Simulation summary

| Compound | Space group | Method | Electron effective mass m* [m₀] |
|---|---|---|---|
| ThI2Cl2 | C2/m | r2SCAN+rVV10 | 6.40 |